Within LAK on r2SCAN geometries, a Ga atom (bonded to 4 O; 3.92 Å from the defect) at an O vacancy holding one H (charge -1; as H on metal; the missing O was bonded to 1 In and 2 Zn; nearest metals Zn at 1.9 Å, In at 2.2 Å, Zn at 2.4 Å, Ga at 3.0 Å and Zn at 3.5 Å) in amorphous InGaZnO4 (remark: such values missed their lab check; a learned potential made the glass; metals trap two of the electrons, and in HSE06 such forms are almost never as stable as charge +1) is found to have a quadrupole coupling C_Q of ⁷¹Ga of 15.8 MHz.